## InAs (F-43m), Ge on In's site at the coherent twin boundary on (111), a rotation twin, charge +1
PBEsol on r2SCAN geometries results
remark: not checked against measurements
dopant segregation energy at the site closest to the fault plane, taken from the side of the polar fault with the lower dopant energy, negative values meaning segregation is favored: 0.019 eV
minimum segregation energy over sites near the planar fault, for the side of the polar fault on which the defect has the lower energy, negative if bound to the fault: -0.004 eV

## Pt_Si in IrSi(011) (Si-terminated, top-plane site), unit cell with b < a < c
RPBE on rescaled rev-vdW-DF2 geometries results
remark: the same calculation in rev-vdW-DF2 missed its lab check on pure metals; reference state: a whole plane shifted sideways, so it may depend on the slab's size
seg. energy (ref. like site at depth 4.5 Å, negative favors this site): -1.05 eV

## aluminum nitride (#186), Zn on Al's site at the I1 stacking fault on (0001), charge state -1
r²SCAN results
remark: not checked against measurements
dopant segregation energy at the site closest to the fault plane, taken from the side of the polar fault with the lower dopant energy, negative values meaning segregation is favored: 0.173 eV
minimum segregation energy over sites near the planar fault, for the side of the polar fault on which the defect has the lower energy, negative if bound to the fault: -0.025 eV

## nickel monoaluminide (#221), Pt on Ni's site at the antiphase boundary on (112), one half-crystal displaced by 1/2[11-1] relative to the other
RPBE on r2SCAN geometries results
remark: not checked against measurements
segregation energy at the site closest to the fault plane (negative = bound): -0.303 eV

## aluminum phosphide (#216), P vacancy at the intrinsic stacking fault on (111), charge state +1
r2SCAN (VASP) results
remark: not checked against measurements; uncertain by about 0.005 eV from the potential step across the fault
dopant segregation energy at the site closest to the fault plane, taken from the side of the polar fault with the lower dopant energy, negative values meaning segregation is favored: 0.024 eV
minimum segregation energy over sites near the planar fault, for the side of the polar fault on which the defect has the lower energy, negative if bound to the fault: 0.014 eV

## carbon (#227), In on C's site at the coherent twin boundary on (111), charge state -1
HSE06 on r2SCAN geometries results
remark: not checked against measurements
segregation energy at the site closest to the fault plane (negative = bound): -0.496 eV

## Pt (Fm-3m), Au on Pt's site at the intrinsic stacking fault on (111)
PBEsol on r2SCAN geometries results
remark: not checked against measurements
segregation energy at the site closest to the fault plane (negative = bound): -0.065 eV

## gallium antimonide (#216), Fe on Ga's site at the antiphase boundary on (110), charge state 0
HSE06 on r2SCAN geometries results
remark: not checked against measurements; an electronic state is unsure
segregation energy at the site closest to the fault plane (negative = bound): 0.075 eV
segregation energy at the lowest-energy site near the fault (negative = bound): -0.080 eV

## copper (#225), Al on Cu's site at the top of the slip by 1/6[11-2] on (111)
RPBE on r2SCAN geometries results
remark: not checked against measurements
segregation energy at the site closest to the fault plane (negative = bound): -0.023 eV

## molybdenum (#229), Sb on Mo's site at the top of the slip by 1/2[1-11] on (110)
r²SCAN results
remark: not checked against measurements; the reference site may not be converged
segregation energy at the site closest to the fault plane (negative = bound): -0.838 eV
Δγ per 1% of sites (dilute random solution estimate): -33.4 mJ/m²

## GaAs (F-43m), C on Ga's site at the intrinsic stacking fault on (111), charge +1
PBEsol on rescaled r2SCAN geometries (VASP) results
remark: not checked against measurements; uncertain by about 0.005 eV from the potential step across the fault
dopant segregation energy at the site closest to the fault plane, taken from the side of the polar fault with the lower dopant energy, negative values meaning segregation is favored: -0.002 eV
minimum segregation energy over sites near the planar fault, for the side of the polar fault on which the defect has the lower energy, negative if bound to the fault: -0.028 eV

## substitutional O on the Ni site 0.7 Å below the Ni-terminated δ-Ni<sub>2</sub>Si(100) surface, unit cell with b < a < c, O leaves the site during geometry optimization
BEEF-vdW on rescaled rev-vdW-DF2 geometries results
remark: the same calculation in rev-vdW-DF2 missed its lab check on pure metals
seg. energy (ref. like site at depth 3.8 Å, negative favors this site): -1.89 eV

## ruthenium aluminide (#221), Ge on Al's site at the antiphase boundary on (112), R = 1/2[11-1], after in-plane sliding away from the ideal structure
r²SCAN results
remark: not checked against measurements
segregation energy at the site closest to the fault plane (negative = bound): 0.161 eV

## substitutional Co atom in the top layer of Ta(110)
BEEF-vdW on rescaled rev-vdW-DF2 geometries results
remark: the same calculation in rev-vdW-DF2 missed its lab check on pure metals; a lower magnetic state may have been missed; reference state: a lower magnetic state may have been missed
seg. energy (ref. like site at depth 4.6 Å, negative favors this site): -0.29 eV

## I-substituted C54-TiSi<sub>2</sub>(131) (one Ti site, 2.8 Å below the Si/Ti-terminated surface), unit cell with a < b < c, I leaves the site during geometry optimization
BEEF-vdW on rescaled rev-vdW-DF2 geometries results
remark: the same calculation in rev-vdW-DF2 missed its lab check on pure metals; a host atom moved far off its site; metastable, as a structure with a displaced host atom lies over 1 eV lower; reference state: metastable, as a structure with a displaced host atom lies lower
seg. energy (ref. like site at depth 4.6 Å, negative favors this site): -0.49 eV

## one Cl atom filling a single Si vacancy 0.6 Å beneath the Co/Si-terminated (100) facet of CoSi, Cl moves off-site on relaxation
rev-vdW-DF2 results
remark: this method missed its lab check on pure metals; reference state: run without spin, though it may be magnetic
seg. energy (ref. like site at depth 4.4 Å, negative favors this site): -3.57 eV

## substitutional Nb at the Ni site 0.7 Å below the Si-terminated NiSi<sub>2</sub>(111) surface
rev-vdW-DF2 results
remark: this method missed its lab check on pure metals; reference state: a whole plane shifted sideways, so it may depend on the slab's size
seg. energy (ref. like site at depth 3.8 Å, negative favors this site): -0.95 eV

## silicon (#227), interstitial Na at the coherent twin boundary on (111), charge state +1
HSE06 on r2SCAN geometries (VASP) results
remark: not checked against measurements
ΔE<sub>seg</sub>, most favourable site in the fault, negative values favouring segregation: -0.702 eV

## gallium nitride (#186), Ca on Ga's site at the extrinsic stacking fault on (0001), charge state -1
PBEsol on r2SCAN geometries results
remark: not checked against measurements
dopant segregation energy at the site closest to the fault plane, taken from the side of the polar fault with the lower dopant energy, negative values meaning segregation is favored: 0.357 eV
minimum segregation energy over sites near the planar fault, for the side of the polar fault on which the defect has the lower energy, negative if bound to the fault: 0.166 eV

## ruthenium (#225), Os on Ru's site at the coherent twin boundary on (111)
r²SCAN results
remark: not checked against measurements
segregation energy at the site closest to the fault plane (negative = bound): -0.020 eV

## Br in place of one Si atom in the top plane of the Si-terminated MnP-type RhSi(011) surface, unit cell with b < a < c
RPBE on rescaled rev-vdW-DF2 geometries results
remark: the same calculation in rev-vdW-DF2 missed its lab check on pure metals; reference state: a whole plane shifted sideways, so it may depend on the slab's size
seg. energy (ref. like site at depth 4.2 Å, negative favors this site): -2.99 eV

## silicon carbide (#186), Sb on Si's site at the single Shockley stacking fault (3,1) on (0001), 4H, Zhdanov sequence towards the Si face, q = +1
r2SCAN (VASP) results
remark: not checked against measurements; uncertain by about 0.005 eV from the potential step across the fault
segregation energy (on the site nearest the fault plane, negative if bound, from the bulk's hexagonal site, from the side of the polar fault on which the guest's energy is lower): 0.059 eV
segregation energy (on the lowest site near the fault, negative if bound, from the bulk's hexagonal site, from the side of the polar fault on which the guest's energy is lower): 0.024 eV

## Au (Fm-3m), In on Au's site at the intrinsic stacking fault on (111)
RPBE on rescaled r2SCAN geometries (VASP) results
remark: not checked against measurements
segregation energy at the site closest to the fault plane (negative = bound): -0.058 eV

## Ag (Fm-3m), Li on Ag's site at the top of the slip by 1/6[11-2] on (111)
r²SCAN results
remark: not checked against measurements
segregation energy at the site closest to the fault plane (negative = bound): 0.000 eV
segregation energy at the lowest-energy site near the fault (negative = bound): -0.001 eV
Δγ per 1% of sites (dilute random solution estimate): -0.4 mJ/m²